Calculated properties

Within DFT (LDA), BaSrHfTiO6 (P4/mmm, tetragonal) (remark: doubtful: it includes the strain energy of another functional's geometry) is found to have a ΔE vs. P42/mmc order of -5.162 meV per atom.